1. hexagonal lithium lutetium boride (Li5Lu2B2) (space group P-6m2): DFT-PBE net magnetization 0.00 μ_B/atom
2. tetragonal cesium copper fluoride (CsCuF3) (space group I4/mcm): DFT-r2SCAN net magnetization 0.20 μ_B/atom